Simulation summary

At the r²SCAN+rVV10 level, a neutral oxygen-site vacancy (V(O)) (next to 2 Pd) in PdRa₂O₃ [Immm] (30-atom cell, from the pure elements) (remark: doubtful: it includes the strain energy of another functional's geometry) shows a formation enthalpy of 3.39 eV.